Simulation summary

Q: What does optB88-vdW give for a (11$\bar{2}$0)-oriented hexagonal C1 N1 Nb2 surface (space group #187) (film thickness 4.5 Å)?
A: The vacuum work function is 4.27 eV.